DFT results

According to SevenNet-0 (machine-learned potential), Ca2Pd4SiGeSb2 (space group Amm2, #38) (remark: without LO-TO splitting) has a maximum zone-center phonon frequency (no LO-TO splitting) of 299 cm⁻¹.
According to DFT-PBEsol, Rb2TiF4Cl2 (space group C2/m, #12) (remark: without LO-TO splitting) has a maximum zone-center phonon frequency (no LO-TO splitting) of 590 cm⁻¹.
At the DFT-r2SCAN level, Cd2SeTe (space group I-42d, #122) (remark: without LO-TO splitting) shows a maximum zone-center phonon frequency (no LO-TO splitting) of 178 cm⁻¹.
At the MACE-MPA-0 (machine-learned potential) level, Cu3Ag (space group I4/mmm) (remark: without LO-TO splitting) shows a maximum zone-center phonon frequency (no LO-TO splitting) of 206 cm⁻¹.
At the DFT-r2SCAN level, YNi (space group Cmcm, #63) (remark: without LO-TO splitting) shows a maximum zone-center phonon frequency (no LO-TO splitting) of 183 cm⁻¹.
According to PET-OMat-S+D3(BJ) (machine-learned potential), K2ThBr6 (space group P-31m, #162) (+2% uniaxial strain along [11-20], other dimensions held) (remark: without LO-TO splitting) has a maximum zone-center phonon frequency (no LO-TO splitting) of 174 cm⁻¹.
At the DFT-PBEsol level, MgZn2S2Te (space group Imm2) (-1.6% uniaxial strain along [100]) (remark: without LO-TO splitting) shows a maximum zone-center phonon frequency (no LO-TO splitting) of 346 cm⁻¹.
According to PET-MAD-S 1.6 (machine-learned potential), PdAu2Sn4 (space group R-3m, #166) (remark: without LO-TO splitting) has a maximum zone-center phonon frequency (no LO-TO splitting) of 176 cm⁻¹.
According to DFT-r2SCAN, BaBO3 (space group P1, #1) (at 4.5 GPa) (remark: without LO-TO splitting) has a maximum zone-center phonon frequency (no LO-TO splitting) of 1433 cm⁻¹.
According to DFT-PBEsol, Au2ZnSnTe4 (space group I-4) (on the lattice of Au2ZnGeTe4) (remark: without LO-TO splitting) has a maximum zone-center phonon frequency (no LO-TO splitting) of 194 cm⁻¹.
At the DFT-PBEsol level, Ag2CuAsTe4 (space group I-4, #82) (remark: without LO-TO splitting) shows a maximum zone-center phonon frequency (no LO-TO splitting) of 191 cm⁻¹.
At the DFT-PBEsol level, WRu4Al3 (space group I4/mmm, #139) (remark: without LO-TO splitting) shows a maximum zone-center phonon frequency (no LO-TO splitting) of 374 cm⁻¹.
At the DFT-r2SCAN level, MnGaF6 (space group R-3, #148) (remark: without LO-TO splitting) shows a maximum zone-center phonon frequency (no LO-TO splitting) of 633 cm⁻¹.
According to DFT-PBEsol, CaInGe (space group P3m1, #156) (remark: without LO-TO splitting) has a maximum zone-center phonon frequency (no LO-TO splitting) of 201 cm⁻¹.
According to DFT-r2SCAN, Ag3Y6Al2In (space group Immm) (on the lattice of Mg3Y6Al2In) (remark: without LO-TO splitting) has a maximum zone-center phonon frequency (no LO-TO splitting) of 226 cm⁻¹.
At the DFT-r2SCAN level, Zr3AlC (space group Pm-3m) (remark: without LO-TO splitting) shows a maximum zone-center phonon frequency (no LO-TO splitting) of 588 cm⁻¹.
At the DFT-r2SCAN level, BeCdZn2S4 (space group R3m, #160) (+3% biaxial strain in the (0001) plane) (remark: without LO-TO splitting) shows a maximum zone-center phonon frequency (no LO-TO splitting) of 601 cm⁻¹.
At the rVV10 level, MoPtSe4 (space group P-6m2, #187) (remark: without LO-TO splitting) shows a maximum zone-center phonon frequency (no LO-TO splitting) of 307 cm⁻¹.
According to MACE-MPA-0 (machine-learned potential), GdSc4 (space group I4/mmm) (remark: not the ground state; without LO-TO splitting) has a maximum zone-center phonon frequency (no LO-TO splitting) of 196 cm⁻¹.
According to WC, Ca3AlN3 (space group P4/mmm, #123) (remark: without LO-TO splitting) has a maximum zone-center phonon frequency (no LO-TO splitting) of 940 cm⁻¹.
At the DFT-r2SCAN level, Cs2SnF3Br (space group I4mm, #107) (remark: without LO-TO splitting) shows a maximum zone-center phonon frequency (no LO-TO splitting) of 466 cm⁻¹.
According to DFT-PBEsol, TiTaCu (space group P4/nmm, #129) (remark: without LO-TO splitting) has a maximum zone-center phonon frequency (no LO-TO splitting) of 260 cm⁻¹.
According to DFT-PBEsol, RbY2InS4 (space group P-6m2, #187) (+2% biaxial strain in the (11-20) plane, other dimensions held) (remark: without LO-TO splitting) has a maximum zone-center phonon frequency (no LO-TO splitting) of 297 cm⁻¹.
At the DFT-PBEsol level, Ba2Ag8ZnHg (space group P-6m2, #187) (remark: without LO-TO splitting) shows a maximum zone-center phonon frequency (no LO-TO splitting) of 199 cm⁻¹.
At the PET-MAD-S 1.6 (machine-learned potential) level, CaSF (space group C2/m, #12) (remark: without LO-TO splitting) shows a maximum zone-center phonon frequency (no LO-TO splitting) of 473 cm⁻¹.
According to DFT-PBEsol, Be2AsN3 (space group Cmc21, #36) (at 10 GPa) (remark: without LO-TO splitting) has a maximum zone-center phonon frequency (no LO-TO splitting) of 868 cm⁻¹.
At the DFT-r2SCAN level, Cd2Pb2AsP2Sb (space group C2, #5) (remark: without LO-TO splitting) shows a maximum zone-center phonon frequency (no LO-TO splitting) of 280 cm⁻¹.
At the MACE-MPA-0 (machine-learned potential) level, WMoO6 (space group R3m, #160) (remark: without LO-TO splitting) shows a maximum zone-center phonon frequency (no LO-TO splitting) of 1012 cm⁻¹.
According to DFT-PBEsol, PbZn3Se2Te2 (space group Amm2, #38) (remark: without LO-TO splitting) has a maximum zone-center phonon frequency (no LO-TO splitting) of 217 cm⁻¹.
At the PET-OMat-S (machine-learned potential) level, SbNO (space group Cc, #9) (+0.5% biaxial strain in the (001) plane) (remark: without LO-TO splitting) shows a maximum zone-center phonon frequency (no LO-TO splitting) of 814 cm⁻¹.
At the DFT-PBEsol level, In3AsS3 (space group Cm) (+4.5% uniaxial strain along [001]) (remark: without LO-TO splitting) shows a maximum zone-center phonon frequency (no LO-TO splitting) of 334 cm⁻¹.
According to DFT-r2SCAN, In2PbBr2I2 (space group C2/m, #12) (+2.4% biaxial strain in the (100) plane) (remark: without LO-TO splitting) has a maximum zone-center phonon frequency (no LO-TO splitting) of 112 cm⁻¹.